Calculated properties

one-shot HSE06 on r²SCAN+rVV10 orbitals and geometries run on freestanding (112)-oriented tetragonal HfO2 (P42/nmc) thin film with a thickness of 8 cation layers, orientation given for a 3.6 × 3.6 × 5.2 Å bulk cell, each surface carrying 3 adsorbed HF per 36 Å² (remark: this method missed its lab check; it may have no barrier to the lower form; sensitive to the arrangement of H; only metastable; the k-mesh can miss a band edge) finished: ionisation energy from the bulk band edge (mean of both faces) = 8.64 eV
harmonic transition-state theory on r²SCAN+rVV10//rev-vdW-DF2 run on CH(ads) → C(ads) + H(ads) on Ru(10-15) (remark: the same calculation in rev-vdW-DF2 missed its lab check on barriers) finished: log₁₀ of the forward rate constant kf (s⁻¹) at 200 °C = 5.0, log₁₀ of the forward rate constant kf (s⁻¹) at 300 °C = 6.5, log₁₀ of the forward rate constant kf (s⁻¹) at 400 °C = 7.5, log10 of the reverse rate constant in s⁻¹ at 300 °C, per site at unit coverages = 4.9
scalar-relativistic PBE0 run on isolated Cr⁰–As⁰ atom pair, pair energy minus the sum of the isolated-atom energies, lowest state found (remark: not checked against measurements) finished: interaction energy at a separation of 2 Å = -1.083 eV, interaction energy at a separation of 2.2 Å = -1.727 eV
DD-PBE0 run on O interstitial in amorphous In-Ga-Zn-O (In:Ga:Zn = 2:1:3), at a site where it rests at charge 0 as a peroxide ion, with O bonded to Zn at 2.14 Å, In at 2.27 Å, In at 2.34 Å, and O bonded to Zn at 2.06 Å, Zn at 2.07 Å, Ga at 2.23 Å (remark: a learned potential made the glass; not checked against measurements, and a related check on crystals missed; one site in one model; includes a lasting rearrangement of the glass) finished: (0/2−) CTL below the CBM = 0.50 eV, (0/2−) CTL above the VBM = 2.51 eV
r²SCAN run on ScCu2Si2 (space group I4/mmm) (remark: not checked against measurements) finished: combined area of the spin-up and spin-down Fermi surfaces = 16.6 Å⁻², ⟨vF⟩ = 7.74 ×10⁵ m/s, DOS at EF = 0.202 states/(eV atom)
LAK on r²SCAN geometries run on amorphous InGaZnO4 (cooled at 3 K/ps), O atom (bonded to 1 In, 1 Ga and 1 Zn at 1.79 to 2.10 Å), defect-free, quenched sample 3 (remark: such values missed their lab check; a learned potential made the glass) finished: C_Q (e²qQ/h) of ¹⁷O = 4.24 MHz
transition-state theory on RPBE//r²SCAN+rVV10 run on clean Si(001)-2×1, with its top layer of Ge, reaction PH3(g) → PH2* + H* (dissociative adsorption) at the two atoms of one dimer (bare Ge and bare Ge), 2.36 nm² cell (remark: r2SCAN+rVV10 missed its lab check on barriers) finished: common logarithm of the barrier-crossing frequency per free site, in s⁻¹, from the gas at 1 Torr and 400 °C = -1.4, common logarithm of the barrier-crossing frequency per free site, in s⁻¹, from the gas at 1 Torr and 600 °C = -0.5, common logarithm of the barrier-crossing frequency per free site, in s⁻¹, from the gas at 1 Torr and 800 °C = 0.1, common logarithm of the barrier-crossing frequency per free site, in s⁻¹, from the gas at 1 Torr and 1000 °C = 0.5, log10 of the surface reaction rate constant in s⁻¹, starting from the adsorbed state, at 400 °C = 6.3, log10 of the surface reaction rate constant in s⁻¹, starting from the adsorbed state, at 600 °C = 7.7
r²SCAN ΔSCF on r²SCAN+rVV10 geometries run on bare (100)-oriented silicon surface with asymmetric dimers in a primitive (2×2) pattern, N atom (bonded to H and 2 C, and to Si of the surface) of intact adsorbed HNMe2, surface concentration Γ = 0.85 nm⁻² finished: BE(N 1s) relative to E_vac of the surface prior to adsorption (single-line experimental calibration) = 406.36 eV
RPBE//rev-vdW-DF2 run on decomposition CH3N(CH3)CH2C(CH3)O* → CH3N(CH3)CH2C(CH2)O* + H* over Ni-terminated δ-Ni2Si(100), indexed with b < a < c (remark: not checked against measurements) finished: reaction energy with each species adsorbed separately = 0.12 eV
ωB97M-V//ωB97X-D3(BJ) run on gas-phase reaction Co(CO)2(NO)(PH3)⁻ → Co(CO)2(NO)⁻ + PH3 (remark: not checked against measurements; spin-contaminated) finished: D(0 K) = 0.24 eV
ωB97M-V//r²SCAN+rVV10 with a CCSD(T) cluster correction run on α-quartz SiO2(0001) with 9.7 OH per nm², all in geminal Si(OH)2 pairs, etch step (*O)SiF3 + HF(g) + H2O(g) → *OH + H2O(g) + SiF4(g) (HF breaking the last Si-O back bond, with H2O as the proton's relay; once the site has reacted with 1 HF), surface unit cell of 1.44 nm² (remark: r2SCAN+rVV10 missed its lab check on barriers; a higher saddle may lie on the way) finished: E_act relative to an intermediate state = 1.10 eV, ETS relative to the separated reactants = 0.08 eV, activation energy of the reverse reaction, measured from an intermediate = 1.03 eV, overall barrier including desorption (largest rise from any state to a later one) = 1.14 eV
r²SCAN on HSE06 geometries run on α-Al2O3 (space group R-3c, #167), Al-site Zn, charge +1, spin 1, about C3 symmetry, nucleus: O with 4 Al at 1.87 to 1.99 Å, 2.63 Å from the atom with the most spin, mean of 3 alike finished: ¹⁷O quadrupole coupling constant = 1.34 MHz, ∫(ρ↑ − ρ↓) dV over the atom's Voronoi cell = 0.061 electrons
rev-vdW-DF2 run on cyclo[C(CH2CH3)(SiCl)CHCHCHCH](a) → cyclo[C(CH2CH3)(Si)CHCHCHCH](a) + Cl(a) step on a NiSi2(111) slab with Si termination finished: TS Si···Cl distance (bond cleavage) = 2.57 Å, TS imaginary mode frequency with a frozen slab (absolute value) = 164 cm⁻¹, Q_ads^TS (Bader, net) = -0.40 e, ZPE correction to Ea,fwd = -0.04 eV
r²SCAN with a full core hole run on amorphous indium gallium zinc oxide with an atomic ratio of In:Ga:Zn = 2:1:1, O atom (neighbours Zn at 2.04 Å (which has 4 O), In at 2.18 Å (5 O), In at 2.20 Å (5 O), In at 2.25 Å (6 O)), undefected host, quenched structure no. 3, broadening width 1 eV, energies corrected to reproduce the experimental peak in ZnO (remark: such values missed their lab check; a learned potential made the glass) finished: rising-edge energy at 0.25 Mb in the O K-edge absorption spectrum = 531.60 eV, absorption-weighted mean photon energy ⟨E⟩ at the O K edge from 528 to 548 eV = 538.16 eV, O K-edge XAS peak position (1st of 2 peaks) = 533.9 eV, position of the 2nd of 2 oxygen K-edge absorption peaks = 537.2 eV
transition-state theory on optB88-vdW//r²SCAN+rVV10 run on hydroxylated m-ZrO2(-111) with 4.5 bridging OH/nm², reaction O-[C3H9Si]* + MoO2Cl2 → O-MoO2Cl* + [C3H9Si]Cl at a full inhibitor layer of (dimethylamino)trimethylsilane (bound by SiMe3(NMe2) + H* → SiC3H9* + C2H7N; 3.0 per nm²), less one molecule per cell,, 1.33 nm² slab cell, gas phase at 10 Pa (remark: not checked against measurements; with estimated vibrations) finished: log10 of the first-order rate constant for reaction of the adsorbed species, in s⁻¹, at 400 °C = 1.9
RPBE//rev-vdW-DF2 run on the reaction 13 NiSi2(s) + Ni(acac)2(g) → 14 NiSi(s) + 2 SiO2(s) + 10 SiC(s) + 7 H2(g), acac: acetylacetonate (remark: this method missed its lab check, putting depositions too far uphill) finished: electronic energy of reaction = -10.45 eV, reaction free energy at 200 °C with each gas at 1 bar = -14.05 eV, reaction free energy at 300 °C with each gas at 1 bar = -14.48 eV, reaction free energy at 400 °C with each gas at 1 bar = -14.92 eV
RPBE//rev-vdW-DF2 run on CH3NCH(a) → CH3N(a) + CH(a) at the Al-terminated Al3Ti(110) surface (remark: not checked against measurements) finished: reaction energy with each species adsorbed separately = -0.87 eV
r²SCAN run on Al2 Cu1 (space group I4/mcm, #140), N at a vacancy trap on the Cu sublattice, N coordination: 4 Al, incl. E_f(V_Cu) vs. elemental Cu, N source: N2 gas (remark: not checked against measurements) finished: heat of solution without zero-point correction = -0.55 eV, dissolution energy including zero-point vibrational energy = -0.52 eV
transition-state theory on rev-vdW-DF2//r²SCAN+rVV10 run on otherwise H-covered Ge(001)-2×1, strained by −3.0% in its plane, reaction Cl* + H* → HCl(g) (recombinative desorption) at neighbouring atoms of two dimers in one row (Ge-Cl and Ge-H), 2.41 nm² cell (remark: r2SCAN+rVV10 missed its lab check on barriers; a lower path may exist; the products lie above the transition state; the saddle may be that of another motion) finished: log10(k/s⁻¹) at 300 °C = 0.2, log10(k/s⁻¹) at 400 °C = 2.3, log10(k/s⁻¹) at 500 °C = 3.9
B3LYP-D4/C-PCM run on reaction of HF with Si(OSiH3)F2–OSiH3 (model compound for SiO2) that cleaves the Si–O linkage in aqueous solution, 4 extra explicit H2O, [etchant] = 1 M, associative pathway (remark: this method missed its lab check) finished: Gibbs free energy rise ΔG (25 °C, between the two barrier-defining points of ωB97M-V) = 57.2 kJ/mol
r²SCAN-D4//PBE0-D3(BJ) run on the gas-phase reaction SbMe3 + NH3 → SbMe2(NH2) + CH4 (remark: not checked against measurements) finished: 298 K reaction enthalpy = -19.4 kJ/mol
r²SCAN+rVV10 run on free-standing wurtzite (P6_3mc) ZnO(11-20) slab with 10 cation layers, pristine surfaces, 2D lattice optimized, areas of the initial as-cut cell (remark: not checked against measurements) finished: mean cation Bader charge QB in cation layer 1 from the surface, averaged over the upper and lower faces = 1.22 e, mean cation Bader charge QB in cation layer 2 from the surface, averaged over the upper and lower faces = 1.26 e, mean cation Bader charge QB in cation layer 3 from the surface, averaged over the upper and lower faces = 1.26 e, mean cation Bader charge QB in cation layer 4 from the surface, averaged over the upper and lower faces = 1.27 e, mean cation Bader charge QB in cation layer 5 from the surface, averaged over the upper and lower faces = 1.27 e
r²SCAN+rVV10//rev-vdW-DF2 run on RhCl(PF3)2* + Si* -> Rh(PF3)2* + SiCl* on Rh (211) (remark: this method puts whole depositions too far uphill; a bond is so stretched that an adsorbate may be little more than its pieces; the slab's lower magnetic state isn't used) finished: reaction energy with each species adsorbed separately = -0.16 eV
ωB97X-D3(BJ) run on gaseous MgClBr⁻, doublet, anion of: bromochloromagnesium finished: zero-point energy correction = 0.048 eV